{"compound": "neutral Si–N hydrolysis of Si(NH2)3-NH2 (Si3N4 cluster model) in water", "system": "4 further explicit waters, in pure water, an alternative to the lowest path found, associative path", "method": "r2SCAN-D4/SMD//B3LYP-D4", "remark": "this method missed its lab check; ωB97M-V's Si-N barriers are far below those from measured etch rates", "Gibbs energy of activation at 25 °C taken as the largest increase from the reactants or any preceding minimum [kJ mol⁻¹]": 63.2}